Compound & Symmetry & Case & Method & Remark & Result \\
\hline
BaGa$_3$Al$_4$ & P4/mmm & V$_{Ga}$ (q = 0) defect (5-fold site), 32-atom cell, from the pure elements & r2SCAN+SOC & doubtful: it includes the strain energy of another functional's geometry & defect formation energy 1.65 eV \\
Hf$_6$NS & P$\bar{3}$1c & V$_{N}$ (q = 0) defect, 32-atom cell & PBEsol & - & density of states within about 0.4 eV of the Fermi level 0.541 states/eV per atom \\